r2SCAN run on Pt2Si (I4/mmm), rearranged defect that began as C on Pt's site (remark: not checked against measurements; a host atom left its site as it relaxed) finished: formation energy above that of the most favorable C site, at the Pt-rich extreme where the formation energy of a native defect falls to zero = 1.53 eV, formation energy above that of the most favorable C site, at the Si-rich extreme where the formation energy of a native defect falls to zero = 0.00 eV, ΔE_f relative to the most stable C site (midpoint chemical potentials) = 0.00 eV
r2SCAN run on cubic Cu (Fm-3m), carbon–vacancy defect pair (C(i)–V(Cu)) (remark: not checked against measurements) finished: formation energy above that of the most favorable C site = 1.02 eV